Calculations on polar orthorhombic (Pca21) ZrO2 with Er on 6.25% of the cation sites and compensating vacancies on 1.56% of the O sites ((001) film at 0% biaxial strain, one quasi-random Zr30Er2O63 cell) with r2SCAN+rVV10 yield an Er effective coordination number of 6.4, an average bond length of Er of 2.251 Å, a Zr effective coordination number of 6.6, an average bond length of Zr of 2.144 Å, an O effective coordination number of 3.4 and an average bond length of O of 2.147 Å.
With r2SCAN+rVV10, we obtain for erbium-doped Hf0.5Zr0.5O2 in the polar Pca2_1 phase, Er on 6.25% of cation sites with compensating V_O on 1.56% of O sites ((111) film at +2% biaxial strain, one quasi-random Hf15Zr15Er2O63 cell) an Er effective coordination number of 6.3, an average bond length of Er of 2.264 Å, a Hf effective coordination number of 6.6, an average bond length of Hf of 2.141 Å, a Zr effective coordination number of 6.5 and an average bond length of Zr of 2.149 Å.